Calculated properties

With ωB97M-V//ωB97X-D3(BJ), we obtain for gaseous TaF5(CO) (name: carbonylpentafluorotantalum) a cation relaxation energy (E_rearranged − E_neutral geometry) of -2.88 eV and an anion relaxation energy (E_relaxed − E_neutral geometry) of -1.32 eV.
Calculations on gaseous P2 (name: diphosphorus) with ωB97M-V//ωB97X-D3(BJ) yield an energy of the relaxed cation relative to the cation at the neutral geometry of -0.14 eV and an anion relaxation energy (E_relaxed − E_neutral geometry) of -0.14 eV.
With ωB97M-V//ωB97X-D3(BJ), we obtain for gaseous CHFClBr (name: bromochlorofluoromethane) an energy of the relaxed cation relative to the cation at the neutral geometry of -0.39 eV.
With ωB97M-V//ωB97X-D3(BJ), we obtain for gaseous CF2ICF2I (name: tetrafluoro-1,2-diiodoethane) a cation relaxation energy (E_rearranged − E_neutral geometry) of -0.84 eV and a negative of the anion's reorganization energy from the neutral geometry (anion fragments into a loose complex) of -1.41 eV.
Calculations on gaseous RhCp(PH3) (name: (cyclopentadienyl)(phosphine)rhodium) with ωB97M-V//ωB97X-D3(BJ) (remark: a ground state's spin is unsure) yield an energy of the relaxed cation relative to the cation at the neutral geometry of -0.33 eV and an anion relaxation energy (E_relaxed − E_neutral geometry) of -0.25 eV.
Calculations on gaseous CoClBr2 (name: dibromochlorocobalt) with ωB97M-V//ωB97X-D3(BJ) (remark: an electronic state is unsure) yield a cation relaxation energy (E_rearranged − E_neutral geometry) of -0.94 eV.
Calculations on gaseous SiCl2(OiPr) (name: dichloro(isopropoxo)silicon) with ωB97M-V//ωB97X-D3(BJ) yield an energy of the relaxed cation relative to the cation at the neutral geometry of -1.38 eV and an anion relaxation energy (E_relaxed − E_neutral geometry) of -1.26 eV.
Calculations on gaseous MoCl(CO)3 (name: tricarbonylchloromolybdenum) with ωB97M-V//ωB97X-D3(BJ) yield an energy of the relaxed cation relative to the cation at the neutral geometry of -0.53 eV and an anion relaxation energy (E_relaxed − E_neutral geometry) of -0.37 eV.
With ωB97M-V//ωB97X-D3(BJ), we obtain for gaseous NbS2 (name: niobium disulfide) an energy of the relaxed cation relative to the cation at the neutral geometry of -0.05 eV and an anion relaxation energy (E_relaxed − E_neutral geometry) of -0.24 eV.
With ωB97M-V//ωB97X-D3(BJ), we obtain for gaseous BH(NH2) (name: amidohydridoboron) an energy of the relaxed cation relative to the cation at the neutral geometry of -1.14 eV.
With ωB97M-V//ωB97X-D3(BJ), we obtain for gaseous Ge(OH)2 (name: dihydroxogermanium) an energy of the relaxed cation relative to the cation at the neutral geometry of -0.53 eV.
With ωB97M-V//ωB97X-D3(BJ), we obtain for gaseous AsH(CF3) (name: hydrido(trifluoromethyl)arsenic) a cation relaxation energy (E_rearranged − E_neutral geometry) of -1.03 eV and an anion relaxation energy (E_relaxed − E_neutral geometry) of -0.12 eV.
Calculations on gaseous HfCl3(NSi2H6) (name: trichloro(disilylamido)hafnium) with ωB97M-V//ωB97X-D3(BJ) yield an energy of the relaxed cation relative to the cation at the neutral geometry of -0.71 eV and an anion relaxation energy (E_relaxed − E_neutral geometry) of -0.77 eV.
With ωB97M-V//ωB97X-D3(BJ), we obtain for gaseous Si(CF3)F2 (name: difluoro(trifluoromethyl)silicon) an energy of the relaxed cation relative to the cation at the neutral geometry of -1.26 eV and an anion relaxation energy (E_relaxed − E_neutral geometry) of -0.81 eV.
With ωB97M-V//ωB97X-D3(BJ), we obtain for gaseous GeF4(NHMe2) (name: (dimethylamine)tetrafluorogermanium) an E⁺(R_cation) − E⁺(R_neutral) for a cation made of weakly interacting fragments of -2.80 eV.
With ωB97M-V//ωB97X-D3(BJ), we obtain for gaseous MoO(acac)2 (name: bis(acetylacetonato)oxomolybdenum) an energy of the relaxed cation relative to the cation at the neutral geometry of -0.42 eV.
Calculations on gaseous Mo(EtCp)(NO) (name: (ethylcyclopentadienyl)(nitrosyl)molybdenum) with ωB97M-V//ωB97X-D3(BJ) (remark: a ground state's spin is unsure; spin-contaminated) yield an energy of the relaxed cation relative to the cation at the neutral geometry of -0.30 eV.
Calculations on gaseous Nb(SH)2 (name: bis(sulfanyl)niobium) with ωB97M-V//ωB97X-D3(BJ) yield an energy of the relaxed cation relative to the cation at the neutral geometry of -0.33 eV.
Calculations on gaseous ZnMe(OCH2CF3) (name: methyl(2,2,2-trifluoroethoxo)zinc) with ωB97M-V//ωB97X-D3(BJ) yield an energy of the relaxed cation relative to the cation at the neutral geometry of -0.42 eV.
Calculations on gaseous Mg(NH2) (name: amidomagnesium) with ωB97M-V//ωB97X-D3(BJ) yield an energy of the relaxed cation relative to the cation at the neutral geometry of -0.06 eV and an anion relaxation energy (E_relaxed − E_neutral geometry) of -0.04 eV.
Calculations on gaseous PbMe4 (name: tetramethyllead) with ωB97M-V//ωB97X-D3(BJ) yield an energy of the relaxed cation relative to the cation at the neutral geometry of -1.07 eV.
With ωB97M-V//ωB97X-D3(BJ), we obtain for gaseous AlCl2(NC4H8) (name: dichloro(pyrrolidino)aluminium) an energy of the relaxed cation relative to the cation at the neutral geometry of -0.60 eV.
Calculations on gaseous Ru(allyl)Cl(CO)2 (name: (allyl)dicarbonylchlororuthenium) with ωB97M-V//ωB97X-D3(BJ) yield an energy of the relaxed cation relative to the cation at the neutral geometry of -0.66 eV and an anion relaxation energy (E_relaxed − E_neutral geometry) of -0.37 eV.
Calculations on gaseous InMe2(SiH3) (name: dimethyl(silyl)indium) with ωB97M-V//ωB97X-D3(BJ) yield an energy of the relaxed cation relative to the cation at the neutral geometry of -0.91 eV and an anion relaxation energy (E_relaxed − E_neutral geometry) of -0.48 eV.